Calculated properties

formula, symmetry, system, functional, remark, E_vac − E_CBM [eV]
ZrSHBr, -, "neutral vacancy on the bromine sublattice (V_{Br}) in a sheet, periodic cell with 48 atoms", LDA, doubtful, 5.9
Rb3LuF6, C2/m, "(010) surface, 6.6 Å film", rev-vdW-DF2, -, 1.9
BeH2, I-42d, "(110) surface, 13.9 Å film", mTASK, -, 0.6
(010) TiSi3C4 surface, Cm, d_slab = 4.7 Å, r²SCAN+D3(BJ)-ATM, -, 4.4
(010) In4AlP2Sb3 surface, Cm, d_slab = 4.4 Å, EV93, -, 3.2
(110) HgF2 surface, Fm-3m, d_slab = 21.5 Å, r2SCAN, -, 6.1
(110) ordered In0.5Ga0.5Sb surface, Pmc21, d_slab = 11.6 Å, r2SCAN, -, 3.9
Sr2OsH6, Fm-3m, "(110) surface, 10.7 Å film", r2SCAN, -, 1.7